DFT results

Crystal  System  Theory  Remark  Result
gaseous Cu(acac)(NH3)  name: (acetylacetonato)(ammine)copper  B2GP-PLYP-D3(BJ)//ωB97X-D3(BJ)  not checked against measurements; the ion is at best metastable  anion vertical detachment energy (anion consists of loosely bound fragments) 0.97 eV
SiO2 (amorphous, OH surface density 4.1/nm²)  etch step (*O)2SiF2 + CF2(g) → (*O)SiF2-CF2-*O (CF2 inserting into the Si-O back bond; once the site has reacted with 1 HF), at a site with one Si that starts bonded to F at 1.57, F at 1.58, O at 1.59 and O at 1.61 Å, whose 1.61 Å bond breaks, 1.45 nm² cell  HSE06-D3(BJ)//r2SCAN+rVV10  one patch of a glass that a learned potential made; one site of one small amorphous model; the surface is metastable, as it has a lower form  calculated HOMO–LUMO gap of the thin slab before the step, including surface states 7.41 eV; vacuum-aligned HOMO level of the starting slab -8.98 eV; energy of the lowest unoccupied state of the initial slab, referenced to vacuum -1.57 eV; calculated thin-slab band gap including surface states with the products adsorbed 7.40 eV